Simulation summary

Within DFT (LDA), a neutral germanium-site vacancy (site 3 of 4) in Ge2Si5 (space group Cm) (Si-rich limit, 42-atom supercell) (remark: doubtful: it includes the strain energy of another functional's geometry) is found to have a defect formation enthalpy ΔHf of 3.20 eV. Within vdW-DF2, a ZnSrPF(100) slab (space group P4/nmm) (4.0 Å thin film) (remark: doubtful: it includes the strain energy of another functional's geometry) is found to have a surface formation energy of 0.79 J/m².